compound  system  method  remark  result
aqueous [MoO$_{3}$(OH)]⁻ + C$_{6}$H$_{6}$O$_{3}$ ⇌ [MoO$_{3}$(C$_{6}$H$_{5}$O$_{3}$)(H$_{2}$O)]⁻  ligand, in any protonation state: maltolate  LC-ωPBE-D3(BJ)/SMD//B3LYP-D4 with no outer waters  not checked against measurements, and ωB97M-V/SMD's mean absolute error on binding constants is 9.3 log units  log K$_{eq}$ at 25 °C -2.2
reaction [Hf(C$_{3}$H$_{2}$O$_{4}$)(OH)$_{4}$]²⁻ + C$_{3}$H$_{4}$O$_{4}$ ⇌ [Hf(C$_{3}$H$_{2}$O$_{4}$)$_{2}$(OH)$_{2}$]²⁻ + 2 H$_{2}$O in aqueous solution  ligand, in any protonation state: malonate  PBE0-D3(BJ)/SMD//B3LYP-D4 with 12 explicit outer waters  not checked against measurements, and ωB97M-V/SMD's mean absolute error on binding constants is 2.5 log units  log K$_{eq}$ at 25 °C 9.2
aqueous ligand substitution [NbO(H$_{2}$PO$_{4}$)(OH)$_{2}$(H$_{2}$O)$_{2}$] + H$_{3}$PO$_{4}$ → [NbO(H$_{2}$PO$_{4}$)$_{2}$(OH)(H$_{2}$O)$_{2}$] + H$_{2}$O  ligand, in any protonation state: phosphate  PBE0-D3(BJ)/SMD//B3LYP-D4 with 12 explicit outer waters  not checked against measurements, and ωB97M-V/SMD's mean absolute error on binding constants is 2.5 log units  log K$_{eq}$ at 25 °C 3.8
reaction [Hf(OH)$_{4}$(H$_{2}$O)$_{2}$] + C$_{6}$H$_{13}$NO$_{4}$ ⇌ [Hf(C$_{6}$H$_{10}$NO$_{4}$)(OH)(H$_{2}$O)$_{2}$] + 3 H$_{2}$O in aqueous solution  ligand, in any protonation state: bicinate  ωB97M-V/SMD//B3LYP-D4 with 12 explicit outer waters  not checked against measurements, and ωB97M-V/SMD's mean absolute error on binding constants is 2.5 log units  log K$_{eq}$ at 25 °C 7.9; standard reaction Gibbs energy at 25 °C -45.2 kJ/mol
reaction of [TeO(H$_{3}$SiO$_{4}$)(OH)$_{4}$]⁻ with H$_{4}$SiO$_{4}$ in water to give [TeO(H$_{3}$SiO$_{4}$)$_{2}$(OH)$_{3}$]⁻ and H$_{2}$O  ligand, in any protonation state: silicate  ωB97M-V/C-PCM//B3LYP-D4 with no outer waters  not checked against measurements, and ωB97M-V/SMD's mean absolute error on binding constants is 9.3 log units  log K$_{eq}$ at 25 °C 1.5
reaction [WO$_{4}$]²⁻ + C$_{6}$H$_{6}$O ⇌ [WO$_{3}$(C$_{6}$H$_{5}$O)(OH)]²⁻ in aqueous solution  ligand, in any protonation state: phenolate  DLPNO-CCSD(T)/CBS//B3LYP-D4 plus ωB97M-V/SMD solvation with no outer waters  not checked against measurements, and ωB97M-V/SMD's mean absolute error on binding constants is 9.3 log units  log K$_{eq}$ at 25 °C -5.6
[TiO(H$_{2}$O)$_{5}$]^2+ + C$_{9}$H$_{7}$NO <=> [TiO(C$_{9}$H$_{7}$NO)(H$_{2}$O)$_{4}$]^2+ + H$_{2}$O (aqueous)  ligand, in any protonation state: 8-hydroxyquinolinate  ωB97M-V/SMD//B3LYP-D4 with no outer waters  not checked against measurements, and ωB97M-V/SMD's mean absolute error on binding constants is 9.3 log units  log K$_{eq}$ at 25 °C 3.1; standard reaction Gibbs energy at 25 °C -17.7 kJ/mol
ligand-exchange equilibrium [TiO(H$_{2}$O)$_{5}$]²⁺ + C$_{2}$H$_{6}$O$_{2}$ ⇌ [TiO(C$_{2}$H$_{6}$O$_{2}$)(H$_{2}$O)$_{3}$]²⁺ + 2 H$_{2}$O in water  ligand, in any protonation state: ethylene glycol  LC-ωPBE-D3(BJ)/SMD//B3LYP-D4 with no outer waters  not checked against measurements, and ωB97M-V/SMD's mean absolute error on binding constants is 9.3 log units  log K$_{eq}$ at 25 °C 1.8
addition of H$_{3}$PO$_{4}$ to [Hf(HPO$_{4}$)(H$_{2}$O)$_{6}$]²⁺ to form [Hf(H$_{2}$PO$_{4}$)$_{2}$(H$_{2}$O)$_{6}$]²⁺ in aqueous solution  ligand, in any protonation state: phosphate  ωB97M-V/SMD//B3LYP-D4 with 12 explicit outer waters  not checked against measurements, and ωB97M-V/SMD's mean absolute error on binding constants is 2.5 log units  log K$_{eq}$ at 25 °C 1.3; standard reaction Gibbs energy at 25 °C -7.6 kJ/mol
the aqueous equilibrium [Pt(OH)4(H2O)2] + C3H4N2 ⇌ [Pt(C3H4N2)(OH)4(H2O)] + H2O  ligand, in any protonation state: pyrazole  PBE0-D3(BJ)/SMD//B3LYP-D4 with no outer waters  not checked against measurements, and ωB97M-V/SMD's mean absolute error on binding constants is 9.3 log units  log K$_{eq}$ at 25 °C 10.5
uptake of one C2H5NO2 molecule by [WO(OH)3(H2O)2](aq) to produce [WO(C2H4NO2)(OH)2(H2O)](aq) with loss of 2 H2O  ligand, in any protonation state: glycinate  PBE0-D3(BJ)/SMD//B3LYP-D4 with 12 explicit outer waters  not checked against measurements, and ωB97M-V/SMD's mean absolute error on binding constants is 2.5 log units  log K$_{eq}$ at 25 °C 2.1
substitution step from [WO(OH)3(H2O)2] + C2H4O2 to [WO(C2H3O2)(OH)2(H2O)2] + H2O in water  ligand, in any protonation state: acetate  PBE0-D3(BJ)/SMD//B3LYP-D4 with no outer waters  not checked against measurements, and ωB97M-V/SMD's mean absolute error on binding constants is 9.3 log units  log K$_{eq}$ at 25 °C 3.5
reaction [Pt(OH)$_{4}$(H$_{2}$O)$_{2}$] + C$_{2}$H$_{5}$NO$_{2}$ ⇌ [Pt(C$_{2}$H$_{4}$NO$_{2}$)(OH)$_{3}$(H$_{2}$O)] + 2 H$_{2}$O in aqueous solution  ligand, in any protonation state: glycinate  ωB97M-V/SMD//B3LYP-D4 with no outer waters  not checked against measurements, and ωB97M-V/SMD's mean absolute error on binding constants is 9.3 log units  log K$_{eq}$ at 25 °C 16.8; standard reaction Gibbs energy at 25 °C -95.7 kJ/mol
the aqueous equilibrium [Ge(OH)5]⁻ + C7H6O3 ⇌ [Ge(C7H4O3)(OH)3]⁻ + 2 H2O  ligand, in any protonation state: salicylate  ωB97M-V/SMD//B3LYP-D4 with no outer waters  not checked against measurements, and ωB97M-V/SMD's mean absolute error on binding constants is 9.3 log units  log K$_{eq}$ at 25 °C 6.8; standard reaction Gibbs energy at 25 °C -38.9 kJ/mol
reaction [Pt(OH)$_{4}$(H$_{2}$O)$_{2}$] + C$_{3}$H$_{4}$O$_{4}$ ⇌ [Pt(C$_{3}$H$_{2}$O$_{4}$)(OH)$_{2}$(H$_{2}$O)$_{2}$] + 2 H$_{2}$O in aqueous solution  ligand, in any protonation state: malonate  DLPNO-CCSD(T)/CBS//B3LYP-D4 plus ωB97M-V/SMD solvation with no outer waters  not checked against measurements, and ωB97M-V/SMD's mean absolute error on binding constants is 9.3 log units  log K$_{eq}$ at 25 °C 10.3